{"compound": "Pt-Ni-Cu-Ru compound PtNi2CuRu4", "space_group": "P4mm", "method": "DFT-PBEsol", "lattice constant a [Å]": 2.623, "lattice constant c [Å]": 14.70, "density [g/cm³]": 12.81, "mean distance to the nearest neighbour [Å]": 2.570, "mean distance from Ni to its 12 nearest neighbours [Å]": 2.573}